DFT results

formula	space group	functional	result
silver pyrosilicate	P2/c, monoclinic	r2SCAN	electron mass 17° off the a-axis 0.40 m₀; electron effective mass m_e* at 17° from the (001) normal 0.53 m₀; effective electron mass in the b direction 0.89 m₀
PrTmS3	P21/m, monoclinic	r2SCAN	effective electron mass in the b direction 0.33 m₀; electron mass 21° off the a-axis 0.53 m₀; m_e* (3° from [101]) 0.57 m₀
RaPd2S4	P21/m	r2SCAN	m_e* at 4° from the (100) plane normal 0.49 m₀; electron mass 4° off the c-axis 1.7 m₀; effective electron mass in the b direction 2.1 m₀
TlCuCoCl5	P1, triclinic	r2SCAN+U+rVV10	electron mass 14° off the c-axis 24 m₀; conduction-band effective mass at 6° to the b direction 46 m₀